Formula  Space group  Case  Functional  Remark  Result
ScInSb2S6  R3m  +3% biaxial strain in the (0001) plane, other dimensions held  rVV10  -  energy relative to the unstrained structure 16.91 meV/atom; average in-plane stress (tensile positive) 3.564 GPa
Sn3Si4C3  R3m  +3% biaxial strain in the (0001) plane, other dimensions held  HISS  doubtful  energy relative to the unstrained structure 22.89 meV/atom
RbTcF6  No. 225  biaxially strained by +1% in the (110) plane  DFT (PBEsol)  -  energy relative to the unstrained structure 0.302 meV/atom; average in-plane stress (tensile positive) 0.173 GPa
NaCdPO4  No. 82  biaxially strained by +1.5% in the (100) plane  r2SCAN meta-GGA  -  energy relative to the unstrained structure 1.509 meV/atom; average in-plane stress (tensile positive) 1.038 GPa
LiGaSSe  No. 24  biaxially strained by -2% in the (010) plane  r2SCAN meta-GGA  -  energy relative to the unstrained structure 3.809 meV/atom; average in-plane stress (tensile positive) -1.450 GPa
CsRb2KS2  No. 115  uniaxial strain ∥ [100]: +3.6%  r2SCAN meta-GGA  -  energy relative to the unstrained structure 2.619 meV/atom; uniaxial tensile stress (negative in compression) 0.598 GPa
CsCl-type KH  -  +2.4% (001) biaxial strain, out-of-plane dimension fixed  optPBE-vdW  -  energy relative to the unstrained structure 3.190 meV/atom; average in-plane stress (tensile positive) 1.191 GPa
InGaAl2N4  No. 82  biaxially strained by -1.5% in the (001) plane  DFT (PBEsol)  -  energy relative to the unstrained structure 4.198 meV/atom; average in-plane stress (tensile positive) -3.684 GPa
CaFe2O4-type SrIn2O4  -  uniaxial strain ∥ [001]: +2.4%  DFT (PBEsol)  -  energy relative to the unstrained structure 4.121 meV/atom; uniaxial tensile stress (negative in compression) 4.182 GPa
YVO4  No. 141  [001]–[100] shear strain: +3%  r2SCAN meta-GGA  -  energy relative to the unstrained structure 1.840 meV/atom; shearing stress (τ) 1.476 GPa
Cs2LiInF6  No. 164  [11-20]–[0001] shear strain: +2.25%  PET-OMAD-S (machine-learned potential)  -  energy relative to the unstrained structure 0.133 meV/atom; shearing stress (τ) 0.102 GPa
SnGeSeTe  No. 160  biaxially strained by -3% in the (0001) plane  BEEF-vdW  -  energy relative to the unstrained structure 10.56 meV/atom; average in-plane stress (tensile positive) -1.770 GPa
K2LaYO4  No. 10  [010]–[001] shear strain: +1.12%  r2SCAN+D3(BJ)  -  energy relative to the unstrained structure 0.234 meV/atom; shearing stress (τ) 0.392 GPa
Sr2Au3Ge  No. 166  biaxially strained by +1.5% in the (0001) plane  HISS  doubtful  energy relative to the unstrained structure 2.648 meV/atom
Sn2Ge2SSe3  No. 6  biaxially strained by +1% in the (001) plane  rev-vdW-DF2  -  energy relative to the unstrained structure 1.289 meV/atom; average in-plane stress (tensile positive) 0.790 GPa
Co2NiAl  No. 123  uniaxial strain ∥ [110]: -3%  PET-OMat-S (machine-learned potential)  -  energy relative to the unstrained structure 7.579 meV/atom; uniaxial tensile stress (negative in compression) -7.791 GPa
hexagonal GaN  -  uniaxial strain ∥ [11-20]: +2.4%  GFN1-xTB (tight binding)  -  energy relative to the unstrained structure 3.329 meV/atom; uniaxial tensile stress (negative in compression) 3.414 GPa
ilmenite-type ZnSnO3  -  uniaxial strain ∥ [0001]: +1.2%  optB88-vdW  -  energy relative to the unstrained structure 0.812 meV/atom; uniaxial tensile stress (negative in compression) 1.948 GPa
SiO2  No. 182  uniaxial strain ∥ [0001]: +2.4%  non-SCC DFTB (tight binding)  -  energy relative to the unstrained structure 5.911 meV/atom; uniaxial tensile stress (negative in compression) 5.457 GPa
FrRbAg2Te2  P-3m1  +2.25% shear strain between [11-20] and [1-100]  PET-MAD-S 1.6 (machine-learned potential)  -  energy relative to the unstrained structure 0.792 meV/atom; shearing stress (τ) 0.313 GPa
hexagonal diamond Si  P63/mmc  +1.5% shear strain between [1-100] and [0001]  DFT-LDA  -  energy relative to the unstrained structure 0.666 meV/atom; shearing stress (τ) 0.718 GPa
K2Ca2BiAs  No. 99  biaxially strained by -0.75% in the (001) plane  DFT-LDA  -  energy relative to the unstrained structure 0.437 meV/atom; average in-plane stress (tensile positive) -0.272 GPa
Nb2V3Fe  No. 166  biaxially strained by -3% in the (0001) plane  HSE06 hybrid DFT  -  energy relative to the unstrained structure 25.91 meV/atom; average in-plane stress (tensile positive) -9.899 GPa
zircon-type LuVO4  I41/amd  +1.2% uniaxial strain along [001]  r2SCAN meta-GGA  -  energy relative to the unstrained structure 1.494 meV/atom; uniaxial tensile stress (negative in compression) 3.092 GPa